Computed values

At the r2SCAN+rVV10 level, the reaction SiMe2(NMe2)2 → SiMe2(NMe2)* + NMe2* (SiMe2(NMe2)2 = bis(dimethylamino)dimethylsilane) on bare W(110) (1.13 nm² cell) (remark: crowded by its periodic images) shows a Bader charge on the reacting W atom in the transition state of 0.05 e, a Bader charge on the reacting Si atom in the transition state of 2.03 e and a Bader charge on the reacting N atom in the transition state of -1.21 e.